First-principles data

formula; case; functional; remark; EA (bulk band edge, positive polar face) [eV]; electron affinity χ of the negatively poled surface, referenced to the bulk conduction band minimum [eV]
free-standing HfO2 slab (parent phase: polar orthorhombic Pca21, orientation: (001), cation layers: 2); polar along c, added OH⁻/H⁺ ion pairs at 1 per 26 Å² cell, anion on the positive face and cation on the negative; one-shot HSE06 on r2SCAN+rVV10 orbitals and geometries; "not checked against measurements; sensitive to the arrangement of H; the k-mesh can miss a band edge"; 1.52; 1.20